Within HSE06//r²SCAN+rVV10, the reaction H(surface) + HBr(g) → Br(surface) + H2(g) on Si(111), with one H on each top Si atom, after replacing 2.6 H per nm² by Br (1.15 nm² cell) (remark: r2SCAN+rVV10 missed its lab check on metals) is found to have a mean ΔE<sub>rxn</sub> from zero up to this coverage of -0.72 eV and a mean energy of reaction for raising the coverage from 0.9 per nm² to this value of -0.72 eV.